Ca4H6BrCl (C2/m), uniaxial [010] strain of -3% by B3PW91 => computed bandgap 3.00 eV
Mg3Pd4Al2 (P-3m1) by PET-MAD-S 1.6 (machine-learned potential) => volume 15.4 Å³ per atom
LiNbRhTl (F-43m) by MS0 => volume 15.8 Å³ per atom
Ga5N2PAs2 (R3m) by PBEsol => formation energy per atom -0.16 eV atom⁻¹
Mo2WVSe5Te3 (Pm), pressurized to 4.5 GPa by mBEEF (remark: doubtful: the average over energy may be far from the value at the Fermi level itself, and can even change the other way) => electronic density of states near the Fermi level (within about 0.4 eV) 0.371 states/eV per atom
Pb2CdSTe2 (I4/mmm) by r2SCAN => m_e* 0.18 mₑ
C5H7Br2N5 (Pnma) by rVV10 => m_e* 2.39 mₑ
Rb2AgF5 (P4/mmm), -1.5% uniaxial strain along [100] by r2SCAN => volume 19.3 Å³ per atom